Simulation summary

Crystal & Space group & Case & Theory & Remark & Result \\
\hline
RbSrMg4 & F-43m & - & PET-OMAD-S (machine-learned potential) & - & arithmetic mean of the Voigt and Reuss shear moduli 12.01 GPa; aggregate Young's modulus Y (VRH) 29.82 GPa; stiffness matrix element C11 34.51 GPa; stiffness matrix element C12 11.58 GPa; stiffness matrix element C44 12.39 GPa; Poisson's ratio (Hill) 0.241 \\
Sr2Zn2BiSbF2 & P4mm & - & r2SCAN meta-GGA & - & lowest q = 0 optical phonon frequency ν$_{opt}$ (minus sign if imaginary) 35.58 cm^-1 \\
RuSn$_{2}$ & I4/mcm & -2% biaxial strain in the (110) plane & HSE06 hybrid DFT & without LO-TO splitting & highest optical phonon frequency at Γ 258 cm^-1 \\
HfAuIn & F-43m & +1% biaxial strain in the (001) plane & MS0 & - & strain energy E$_{s}$ 2.545 meV/atom; avg. in-plane stress (+ = tension) 1.898 GPa \\
Fr$_{2}$MoAgI$_{6}$ & Fm$\bar{3}$m & - & optPBE-vdW & - & arithmetic mean of the Voigt and Reuss shear moduli 8.38 GPa; aggregate Young's modulus Y (VRH) 22.21 GPa; stiffness matrix element C11 31.21 GPa; stiffness matrix element C12 16.32 GPa; stiffness matrix element C44 9.06 GPa; max. atomic spin moment m$_{s}$ 2.455 μB \\
GaBP$_{2}$ & P$\bar{4}$m2 & +1.6% uniaxial strain along [100], other dimensions held & HSEsol & - & computed energy gap 1.12 eV \\
MgNaAgSnS$_{4}$ & I$\bar{4}$ & +1.6% uniaxial strain along [001] & HSE06 hybrid DFT & - & computed energy gap 2.60 eV \\
TaTe2H & R3m & - & rev-vdW-DF2 & - & lowest q = 0 optical phonon frequency ν$_{opt}$ (minus sign if imaginary) 109.0 cm^-1 \\
Rh2O3(II)-type In$_{2}$O$_{3}$ & - & +1.5% biaxial strain in the (010) plane & DFT (PBEsol) & - & lowest q = 0 optical phonon frequency ν$_{opt}$ (minus sign if imaginary) 90.44 cm^-1 \\
Cd2Zn3S2Se3 & R3m & - & HSE06 hybrid DFT & - & computed energy gap 1.77 eV \\
NbCo$_{2}$Cu & Fm$\bar{3}$m & +0.75% biaxial strain in the (001) plane & DFT-LDA & - & cell volume per atom 11.7 A^3/atom \\
Li10N3Br & P-6m2 & +2% biaxial strain in the (0001) plane & MACE-MPA-0+D3(BJ) (machine-learned potential) & - & strain energy E$_{s}$ 3.502 meV/atom; avg. in-plane stress (+ = tension) 2.181 GPa \\